Calculated properties

Ge, H_i, charge state -1; DFT (PBEsol) (remark: from a small supercell, whose images affect the defect strongly); dNN(H–Ge): 1.71 Å; H–Ge distance (2nd to 4th nearest Ge atoms): 2.56 Å; hydrogen–germanium separation for the 5th to 7th closest neighbouring germanium atoms: 2.83 Å; hydrogen–germanium separation for the 8th to 10th closest neighbouring germanium atoms: 2.95 Å
interstitial Mo atom in phosphosilicate glass with P/Si ratio 1/8, q = +2, midgap Fermi level, mean over the most stable site in each supercell; DD-PBE0 on r2SCAN geometries (remark: not checked against measurements; the glass is a bond-switching model); incorporation energy relative to an isolated Mo atom: -2.53 eV
β-Si3N4 (space group P63/m), interstitial Au, charge 0, spin 1/2, about C3h symmetry; DD-PBE0 on HSE06 geometries; N↑ − N↓ summed over all Au atoms: 0.44 electrons; N↑ − N↓ summed over all N atoms: 0.49 electrons; N↑ − N↓ summed over all Si atoms: 0.07 electrons
adsorbed cyclo-CH(CH2CH3)CH2CH2CH2CH2 on the (0001) surface of ruthenium; RPBE//rev-vdW-DF2 (remark: the same calculation in rev-vdW-DF2 missed its lab check); adsorption energy E_ads (negative = bound): 0.50 eV; formation energy with CH4(g) and H2(g) as reference states: 6.17 eV
Ca-doped BaZrO3 perovskite (4 Ca replacing Ba per 8 f.u.), one special quasirandom structure relaxed to zero stress, space group Pm, pseudocubic a ≤ b ≤ c; DFT (PBEsol) (remark: not checked against measurements; the perovskite cell's tilts and polarity may come from its cation order; the cell is polar, so this may be a frozen ferroelectric's response; includes local shifts around the defects); P_ionic from formal oxidation states: 8.0 μC/cm2
a-InGaZnO4 surface, OH coverage 6.9 nm⁻², reaction O-TiCl3* + H2O → O-TiCl2(OH)* + HCl (co-reactant's ligand exchange; following O-H* + TiCl4 → O-TiCl3* + HCl; the grafted Ti is bonded to one O and one OH of the surface), 1.16 nm² surface cell; transition-state theory on RPBE//r2SCAN+rVV10 (remark: r2SCAN+rVV10 missed its lab check on barriers; one patch of a glass that a learned potential made; the products lie above the transition state); log10(rate/s⁻¹) per free site from the gas at 1 Torr, 100 °C: -3.2; log10(rate/s⁻¹) per free site from the gas at 1 Torr, 200 °C: -2.1; log10(rate/s⁻¹) per free site from the gas at 1 Torr, 300 °C: -1.4; log10(rate/s⁻¹) per free site from the gas at 1 Torr, 400 °C: -0.9
the gas-phase ion-pair formation e⁻ + SiCpH3 → SiH3⁺ + Cp⁻ + e⁻; ωB97M-V//ωB97X-D3(BJ) (remark: not checked against measurements); thermodynamic energy threshold E_thr at 0 K: 9.20 eV
wurtzite ZnO (space group P63mc), Ag on Zn's site, charge +1, spin 1, about Cs symmetry, nucleus: Zn with 4 O at 1.95 to 2.01 Å, 3.41 Å from the atom with the most spin, mean of 2 alike; PBEsol on HSE06 geometries (remark: the isotropic part lacks core polarization); isotropic part of the zinc-67 hyperfine coupling: -3.97 MHz; ⁶⁷Zn anisotropic hyperfine constant b (A∥ = a + 2b): -0.72 MHz